DFT results

With DFT (LDA), we obtain for aluminum substituting for germanium (site 1 of 5) in Ge7C in Pmm2, No. 25 (substitution level 1/56) a density of electronic states g(E) within roughly 0.4 eV on either side of the Fermi level of 0.086 states/eV per atom.

Calculations on Cd substituting for Pd in PdTl2 in I4/mcm (1 in 8) with DFT-PBEsol yield a density of electronic states g(E) within roughly 0.4 eV on either side of the Fermi level of 0.431 states/eV per atom.

With DFT (r2SCAN), we obtain for neutral interstitial carbon in Sr3MgY3S8 in R-3m, No. 166 (30 atoms per supercell) a density of electronic states g(E) within roughly 0.4 eV on either side of the Fermi level of 0.156 states/eV per atom.

Calculations on neutral gold on the hafnium site in Hf2Au8Zn in C2/m, No. 12 (33 atoms per supercell) with r²SCAN+SOC yield a density of electronic states g(E) within roughly 0.4 eV on either side of the Fermi level of 0.299 states/eV per atom.

Calculations on Fe substituting for Co (next to 8 Co and 4 Ni) in Co5Ni4 in I4/mmm (1 in 15) with DFT (r2SCAN) yield a density of electronic states g(E) within roughly 0.4 eV on either side of the Fermi level of 0.941 states/eV per atom, a spin polarization near E_F of -71.75 %, a total magnetization of the cell of 36.97 Bohr magnetons and a largest local magnetic moment (spin contribution) of 2.996 Bohr magnetons.

Calculations on BaEuTi2O5 in I4mm, No. 107 with DFT-PBEsol yield a density of electronic states g(E) within roughly 0.4 eV on either side of the Fermi level of 0.943 states/eV per atom, a spin polarization near E_F of 62.98 %, a largest local magnetic moment (spin contribution) of 6.705 Bohr magnetons and a mixing energy relative to Ba2Ti2O5 and Eu2Ti2O5 in the P4/mmm structure of 15.65 meV/atom.

With DFT-PBEsol, we obtain for neutral interstitial gold in Sr3Au4Al2 in C2/m, No. 12 (27 atoms per supercell) a density of electronic states g(E) within roughly 0.4 eV on either side of the Fermi level of 0.521 states/eV per atom.

With r²SCAN-L, we obtain for Au5Ag2In6Sb2 in P1, No. 1 a density of electronic states g(E) within roughly 0.4 eV on either side of the Fermi level of 0.313 states/eV per atom.

Calculations on zinc substituting for indium (6-fold site) in In3Bi3S8 in R-3m, No. 166 (substitution level 1/6) with DFT (r2SCAN) yield a density of electronic states g(E) within roughly 0.4 eV on either side of the Fermi level of 0.203 states/eV per atom.

Calculations on a neutral Mo-on-Cr antisite in NbMoCr4 in F-43m (24-atom cell) with DFT-PBEsol yield a density of electronic states g(E) within roughly 0.4 eV on either side of the Fermi level of 1.259 states/eV per atom.

With MS-PBEl, we obtain for lanthanum substituting for barium in Ba6IrPt2 in R-3, No. 148 (substitution level 1/24) a density of electronic states g(E) within roughly 0.4 eV on either side of the Fermi level of 0.658 states/eV per atom.

Calculations on a neutral Ru vacancy (next to 2 Nb, 2 Ta and 4 Ti) in Ti3Ta2NbRu6 in I4/mmm (24-atom cell) with r²SCAN-L yield a density of electronic states g(E) within roughly 0.4 eV on either side of the Fermi level of 0.744 states/eV per atom.

Calculations on TaRuP in Pnma, No. 62 with hybrid DFT (HSE06) yield a density of electronic states g(E) within roughly 0.4 eV on either side of the Fermi level of 0.198 states/eV per atom.

Calculations on lead substituting for titanium (site 3 of 5) in Ti5Cr2C2N5 in R3m, No. 160 (dopant: Pb, 6.67%) with DFT (r2SCAN) yield a density of electronic states g(E) within roughly 0.4 eV on either side of the Fermi level of 0.311 states/eV per atom, a spin polarization near E_F of -10.93 %, a total magnetization of the cell of 13.15 Bohr magnetons and a largest local magnetic moment (spin contribution) of 2.517 Bohr magnetons.

Calculations on a neutral H interstitial in Ti5In2 in C2/m (28-atom cell) with r²SCAN+D3(BJ)-ATM+SOC yield a density of electronic states g(E) within roughly 0.4 eV on either side of the Fermi level of 0.968 states/eV per atom.

With r²SCAN+D3(BJ), we obtain for chlorine substituting for oxygen (2-fold site) in PdHgRh2O6 in Cmmm, No. 65 (substitution level 1/18) a density of electronic states g(E) within roughly 0.4 eV on either side of the Fermi level of 0.597 states/eV per atom.

Calculations on neutral interstitial boron in SrMg8Ir4 in I4/mmm, No. 139 (52 atoms per supercell) with hybrid DFT (HSE06) (remark: doubtful: the cells may differ in a second way, such as a distortion that only some of them made, so their differences needn't come from the stated change) yield a density of electronic states g(E) within roughly 0.4 eV on either side of the Fermi level of 0.382 states/eV per atom.

Calculations on the neutral iridium vacancy (site 1 of 2) in VMoIr6 in P-6m2, No. 187 (24 atoms per supercell) with hybrid DFT (HSE06) yield a density of electronic states g(E) within roughly 0.4 eV on either side of the Fermi level of 0.386 states/eV per atom.

With r²SCAN+SOC, we obtain for neutral copper on the palladium site (site 3 of 3) in Pd5CuGa6 in C2/m, No. 12 (36 atoms per supercell) (remark: doubtful: the average over energy may be far from the value at the Fermi level itself, and can even change the other way) a density of electronic states g(E) within roughly 0.4 eV on either side of the Fermi level of 0.278 states/eV per atom.

Calculations on neutral ruthenium on the tungsten site in WRu3Ge4 in R3, No. 146 (32 atoms per supercell) with hybrid DFT (HSE06) yield a density of electronic states g(E) within roughly 0.4 eV on either side of the Fermi level of 0.384 states/eV per atom.

Calculations on hafnium substituting for lanthanum in LaPd4Al in Cmmm, No. 65 (substitution level 1/6) with rev-vdW-DF2 yield a density of electronic states g(E) within roughly 0.4 eV on either side of the Fermi level of 0.404 states/eV per atom.

With r²SCAN-L, we obtain for a neutral Ru vacancy in Y2Ru3Cu in R-3m (24-atom cell) a density of electronic states g(E) within roughly 0.4 eV on either side of the Fermi level of 0.899 states/eV per atom.

With HSEsol, we obtain for Ba2Sr8Mg in C2/m, No. 12 a density of electronic states g(E) within roughly 0.4 eV on either side of the Fermi level of 1.169 states/eV per atom.

Calculations on Zn substituting for Cu (7-fold site) in YCu3P2 in P-3m1 (16.7% Zn) with optB88-vdW yield a density of electronic states g(E) within roughly 0.4 eV on either side of the Fermi level of 0.234 states/eV per atom.

Calculations on a substitutional tungsten impurity in γ-Ni (dopant: W, 12.5%) with hybrid DFT (HSE06) yield a density of electronic states g(E) within roughly 0.4 eV on either side of the Fermi level of 0.618 states/eV per atom, a spin polarization near E_F of -25.70 %, a total magnetization of the cell of 2.022 Bohr magnetons and a largest local magnetic moment (spin contribution) of 1.141 Bohr magnetons.

With MS-B86bl, we obtain for Ca substituting for Ba in trigonal BaSi2 in P-3m1 (16.7% Ca) a density of electronic states g(E) within roughly 0.4 eV on either side of the Fermi level of 0.234 states/eV per atom.

With AM05, we obtain for V4Co3Pd3 in Pm, No. 6 a density of electronic states g(E) within roughly 0.4 eV on either side of the Fermi level of 1.309 states/eV per atom, a spin polarization near E_F of 0.12 % and a largest local magnetic moment (spin contribution) of 0.055 Bohr magnetons.

With hybrid DFT (HSE06), we obtain for lead substituting for tin in Ag5Sn in R32, No. 155 (dopant: Pb, 25%) a density of electronic states g(E) within roughly 0.4 eV on either side of the Fermi level of 0.255 states/eV per atom.

Calculations on Au16Al7Ge in P4/mmm, No. 123 (pair in the far arrangement) with OFR2 yield a density of electronic states g(E) within roughly 0.4 eV on either side of the Fermi level of 0.259 states/eV per atom.

With r²SCAN+rVV10, we obtain for Pd5AgSe in P4/mmm, No. 123 a density of electronic states g(E) within roughly 0.4 eV on either side of the Fermi level of 0.494 states/eV per atom.

With hybrid DFT (HSE06), we obtain for MoCrAs4 in Cm a density of electronic states g(E) within roughly 0.4 eV on either side of the Fermi level of 0.173 states/eV per atom.

Calculations on bismuth substituting for niobium in 1T-NbTe2 (dopant: Bi, 25%) with rVV10 yield a density of electronic states g(E) within roughly 0.4 eV on either side of the Fermi level of 0.678 states/eV per atom.